1. amorphous indium gallium zinc oxide with an atomic ratio of In:Ga:Zn = 3:2:1, In atom (with a share of the trapped electrons; neighbours O at 2.17, 2.24, 2.26, 2.27 and 2.31 Å; nearest metal In at 3.09 Å; 1.74 Å from the defect) at an O vacancy (charge 0; the missing O was bonded to 2 In and 1 Ga; nearest metals In at 1.7 Å, In at 1.9 Å, Ga at 2.6 Å, Ga at 3.1 Å and Ga at 3.4 Å): r2SCAN ΔSCF (remark: not checked against measurements; a learned potential made the glass) In 3d core-level shift (CLS) from the mean In binding energy in the pristine film -0.60 eV
2. amorphous In2O3, In atom (neighbours O at 2.11, 2.15, 2.16, 2.17, 2.18 and 2.32 Å; nearest metal In at 2.95 Å; 2.38 Å from the defect) at interstitial H (charge +1; as a hydroxyl; nearest metals In at 2.4 Å, In at 2.7 Å, In at 2.7 Å, In at 2.8 Å and In at 2.8 Å): r2SCAN ΔSCF (remark: not checked against measurements; a learned potential made the glass; without the cell's charged background, about 0.2 eV higher per unit of positive charge) In 3d core-level shift (CLS) from the mean In binding energy in the pristine film -0.09 eV
3. amorphous indium-zinc oxide (2:1 In:Zn), In atom (neighbours O at 2.02, 2.08, 2.16 and 2.18 Å; H at 1.85 Å; nearest metal In at 3.17 Å; 1.85 Å from the defect) at an O vacancy with one H 3.1 Å away (charge -1; as H on metal; the missing O was bonded to 3 In; the metals nearest to the vacant site are In at 1.5 Å, In at 2.1 Å, In at 2.4 Å, Zn at 2.4 Å and In at 3.6 Å): LAK ΔSCF on r2SCAN geometries (remark: not checked against measurements; a learned potential made the glass; it may ionize in a larger cell; metals trap two of the electrons, and in HSE06 such forms are almost never as stable as charge +1; includes a lasting rearrangement of the glass; without the cell's charged background, about 0.2 eV higher per unit of positive charge) In 3d core-level shift (CLS) from the mean In binding energy in the pristine film -0.19 eV
4. amorphous indium gallium zinc oxide with an atomic ratio of In:Ga:Zn = 2:1:3, In atom (with a share of the trapped electrons; neighbours O at 2.15, 2.22, 2.23 and 2.39 Å; nearest metal Zn at 2.69 Å; 3.71 Å from the defect) at an O vacancy (charge 0; the missing O was bonded to 3 In and 1 Zn; nearest metals In at 2.2 Å, In at 2.3 Å, Zn at 2.4 Å, Zn at 3.2 Å and Zn at 3.2 Å): r2SCAN ΔSCF (remark: not checked against measurements; a learned potential made the glass; it may ionize in a larger cell; includes a lasting rearrangement of the glass) In 3d core-level shift (CLS) from the mean In binding energy in the pristine film -0.64 eV